L10 PdPt (#123) by PBEsol (remark: doubtful) => enthalpy of mixing ΔH_mix with respect to pure Fm-3m palladium and Fm-3m platinum -32.80 meV atom⁻¹
L12 Pd3Pt by r2SCAN (remark: doubtful) => enthalpy of mixing ΔH_mix with respect to pure Fm-3m palladium and Fm-3m platinum -23.84 meV atom⁻¹